Computed values

With HSE06, we obtain for an O vacancy with 2 N in place of 2 O beside it near the interface of amorphous Al2O3 on β-Ga2O3(-201) (1.1 Å into the β-Ga2O3 from interface 1) (remark: one site in one model; this method missed its lab check) an ε(0/-2) above the β-Ga2O3 valence band maximum of 3.25 eV.

With PW6B95-D3(BJ)//ωB97X-D3(BJ), we obtain for the pre-reactive complex for the oxidative addition reaction RhCl(PF3) + CH3OH → RhH(CH3O)Cl(PF3) in the gas phase (triplet) (remark: not checked against measurements) an enthalpy at 298 K with respect to the infinitely separated reactants of -64.7 kJ/mol.

With HSE06, we obtain for substitutional Zn on an Al site near the amorphous Al2O3/amorphous In3GaZn2O8 interface (0.3 Å into the amorphous In3GaZn2O8 from interface 1, at a site bonded to 5 O, Fermi level at the VBM of amorphous In3GaZn2O8, against hcp Zn and fcc Al) (remark: one site in one model; a hybrid's energy for a metal is a doubtful reference; not checked against measurements) a defect formation energy in charge state 0 of 5.72 eV and a defect formation energy in charge state -1 of 6.75 eV.

With r²SCAN, we obtain for Cu diffusion along the Σ7 (0001) twist grain boundary in hcp Ru (remark: this method missed its lab check) an E_a along [3-1-20], with any defect formation energy included of 3.40 eV, an E_a along [-15-40], with any defect formation energy included of 3.40 eV, an activation energy difference relative to bulk diffusion, along the easiest direction of -1.34 eV and a Q_gb − Q_v + E_seg (minimum over directions, E_seg < 0 for segregation) of -1.92 eV.

With RPBE, we obtain for N at a vacancy of Au near Au on Al's site in AlAu [P2_1/m, #11] (replacing one 2e Al atom whose nearest neighbor is Au at 2.59 Å, cell with β = 92°) (remark: not checked against measurements; may depend on the cell's size; probably only metastable against splitting into two defects) a formation energy relative to that of interstitial N next to a vacancy of Al, vacancy on the 2e Al site whose nearest neighbor is Au at 2.59 Å, in a hole beside the vacant site of -0.18 eV.

Calculations on near-interface O vacancy in Si4O5N2/Si(001) (0.3 Å into the amorphous Si4O5N2 from interface 1, total charge 0, reaction: Si-Si + H2S → Si-SH + H-Si) with r2SCAN + harmonic transition-state theory (remark: one path at one site in one model; only H's modes are counted; no tunnelling; not checked against measurements) yield a H/D KIE for the forward step at 125 °C of 3.0, a H/D KIE for the forward step at 400 °C of 2.1, a KIE (k_H/k_D) of the reverse reaction at 125 °C of 2.4 and a KIE (k_H/k_D) of the reverse reaction at 400 °C of 1.8.

With r2SCAN molecular dynamics, we obtain for one impact of a neutral 25 eV Kr atom on F/Si(100)-(2×1) (two F per dimer, one on each atom) (incident along the normal, on a line that passes 1.31 Å from Si 2.5 Å below the top and 0.63 Å from Si 3.9 Å below the top, slab at 0 K, depths below the host's highest atom, negative above it) (remark: one trajectory, not a mean) a potential energy change ΔV at 636.2 fs along the trajectory of 11.24 eV.

Calculations on an O atom (bonded to 2 Si at 1.63 to 1.64 Å with an angle of 132°; 2.5 Å from the defect's centre; 2.8 Å into the amorphous SiO2 from the interface) at an O vacancy (charge 0; 2.7 Å into the amorphous SiO2 from the interface) in a stack of Si0.5Ge0.5(001)/SiO2 heterostructure with the Si0.5Ge0.5 epitaxially strained to Si with PBEsol ΔSCF on HSE06 geometries (remark: atoms' shifts narrowly missed their lab check; one small model of the interface; the alloy is an ordered stand-in) yield an oxygen 1s binding energy minus its average over the interior of the amorphous SiO2 lacking the defect of -0.49 eV, an O 1s ΔBE (initial-state part, ref. mean BE inside a-SiO2 without the defect) of -0.12 eV and a screening contribution to the O 1s binding-energy shift with respect to the average inside the a-SiO2 without the defect of -0.37 eV.